Calculated properties

[LAK on r2SCAN geometries] amorphous oxide of Ga and Zn in the atomic ratio 1:1, O atom (bonded to 1 Ga and 3 Zn; 2.81 Å from the defect) at an O vacancy with one H 4.0 Å away (charge -1; as H on metal; the missing O was bonded to 2 Ga and 2 Zn; the metals nearest to the vacant site are Ga at 1.3 Å, Zn at 1.8 Å, Zn at 2.1 Å, Zn at 3.2 Å and Zn at 3.4 Å) (remark: such values missed their lab check; a learned potential made the glass; metals trap two of the electrons): nuclear quadrupole coupling constant C_Q of ¹⁷O = 2.41 MHz
[LAK on r2SCAN geometries] amorphous In-Zn oxide (In:Zn = 1:2), O atom (bonded to 2 In and 1 Zn; 3.11 Å from the defect) at an O vacancy holding one H (charge -1; as H on metal; the missing O was bonded to 4 Zn; nearest metals Zn at 1.7 Å, Zn at 1.7 Å, Zn at 1.9 Å, Zn at 2.3 Å and Zn at 3.2 Å) (remark: such values missed their lab check; a learned potential made the glass; it may ionize in a larger cell; metals trap two of the electrons, and in HSE06 such forms are almost never as stable as charge +1): nuclear quadrupole coupling constant C_Q of ¹⁷O = 4.79 MHz
[r2SCAN] In-Ga-Zn oxide (amorphous, 2:3:1 metal atomic ratio), O atom (of a hydroxyl; neighbours Ga at 1.90 Å (which has 5 O), In at 2.09 Å (6 O); H at 0.983 Å; 0.98 Å from the defect) at interstitial H (charge +1; as a hydroxyl; nearest metals Ga at 2.5 Å, Ga at 2.6 Å, Ga at 2.6 Å, Zn at 2.7 Å and In at 2.8 Å) (remark: such values missed their lab check; a learned potential made the glass): nuclear quadrupole coupling constant C_Q of ¹⁷O = 6.61 MHz, EFG asymmetry parameter η = 0.63
[HSE06 on r2SCAN geometries] amorphous In-Ga-Zn oxide (In:Ga:Zn = 1:4:1), O atom (bonded to 1 In and 3 Ga; 3.03 Å from the defect) at an O vacancy holding one H (charge +1; as H on metal; the missing O was bonded to 1 In and 2 Ga; nearest metals Ga at 2.1 Å, In at 2.5 Å, Ga at 2.6 Å, Ga at 3.2 Å and Ga at 3.4 Å) (remark: such values missed their lab check; a learned potential made the glass): nuclear quadrupole coupling constant C_Q of ¹⁷O = 2.63 MHz
[r2SCAN] amorphous oxide of Ga and Zn in the atomic ratio 5:1, O atom (bonded to 1 Ga and 3 Zn at 1.79 to 2.38 Å), defect-free, melt-quenched sample 6 (remark: such values missed their lab check; a learned potential made the glass): nuclear quadrupole coupling constant C_Q of ¹⁷O = -3.73 MHz, EFG asymmetry parameter η = 0.60
[HSE06 on r2SCAN geometries] amorphous oxide of In and Ga in the atomic ratio 1:2, O atom (of a hydroxyl; neighbours In at 2.17 Å (which has 5 O), In at 2.19 Å (6 O); H at 0.979 Å; 0.98 Å from the defect) at an O vacancy holding two H (charge +2; as one H on metal and a hydroxyl; the missing O was bonded to 2 Ga; nearest metals Ga at 1.8 Å, Ga at 2.0 Å, Ga at 2.7 Å, In at 3.3 Å and In at 3.5 Å) (remark: such values missed their lab check; a learned potential made the glass; the sign means little, as η is near 1): nuclear quadrupole coupling constant C_Q of ¹⁷O = -5.16 MHz, EFG asymmetry parameter η = 0.91
[r2SCAN] In-Ga-Zn oxide (amorphous, 3:2:1 metal atomic ratio), O atom (bonded to 1 In and 2 Ga; 2.62 Å from the defect) at an O vacancy holding one H (charge +1; as H on metal; the missing O was bonded to 3 In and 1 Ga; nearest metals In at 2.1 Å, In at 2.3 Å, In at 2.3 Å, Ga at 2.4 Å and Ga at 3.7 Å) (remark: such values missed their lab check; a learned potential made the glass): nuclear quadrupole coupling constant C_Q of ¹⁷O = 5.12 MHz, EFG asymmetry parameter η = 0.75
[HSE06 on r2SCAN geometries] In-Ga-Zn oxide (amorphous, 3:1:1 metal atomic ratio), O atom (bonded to 2 In and 1 Zn; 3.50 Å from the defect) at an O vacancy (charge +2; the missing O was bonded to 2 In, 1 Ga and 1 Zn; nearest metals Zn at 2.3 Å, In at 2.5 Å, In at 2.7 Å, Ga at 2.9 Å and In at 3.1 Å) (remark: such values missed their lab check; a learned potential made the glass; the sign means little, as η is near 1): nuclear quadrupole coupling constant C_Q of ¹⁷O = 3.79 MHz
[LAK on r2SCAN geometries] amorphous oxide of In and Ga in the atomic ratio 2:1, O atom (bonded to 3 In and 1 Ga; 2.49 Å from the defect) at an O vacancy (charge +2; the missing O was bonded to 2 In and 1 Ga; nearest metals Ga at 2.0 Å, In at 2.2 Å, In at 2.6 Å, In at 3.0 Å and Ga at 3.4 Å) (remark: such values missed their lab check; a learned potential made the glass): nuclear quadrupole coupling constant C_Q of ¹⁷O = 2.68 MHz